{"formula": "wurtzite AlN", "sg": "P63mc", "case": "Zr on Al's site, charge -1, spin 1, about C3v symmetry, nucleus: Al with 4 N at 1.89 to 1.92 Å, 4.58 Å from the atom with the most spin", "xc": "DD-PBE0 on HSE06 geometries", "remark": "the isotropic part lacks core polarization", "isotropic ²⁷Al hyperfine coupling a [MHz]": -2.64, "axial ²⁷Al hyperfine coupling b (A∥ = a + 2b) [MHz]": -0.19}
{"formula": "theta-Al2O3", "sg": "C2/m", "case": "Mg on Al's site next to Si on Al's site, charge -1, spin 1/2, on the Al site with 4 O at a mean 1.77 Å and the Al site with 6 O at a mean 1.93 Å, about C1 symmetry, nucleus: Al with 6 O at 1.86 to 2.00 Å, 3.27 Å from the atom with the most spin", "xc": "r2SCAN on HSE06 geometries", "remark": "this charge is never the stable one; the isotropic part lacks core polarization", "isotropic ²⁷Al hyperfine coupling a [MHz]": 50.9, "axial ²⁷Al hyperfine coupling b (A∥ = a + 2b) [MHz]": 2.20}